Calculated properties

1. O vacancy in the near-interface region of SiO2 on polar-face 4H-SiC, 3.8 Å inside the a-SiO2 layer, measured from interface 2 with the C-face (000-1) of 4H-SiC, site bonded to 2 Si atoms: TASK (remark: one site in one model; the same calculation in HSE06 missed its lab check) transition level above valence band of 4H-SiC (+2/0) 0.79 eV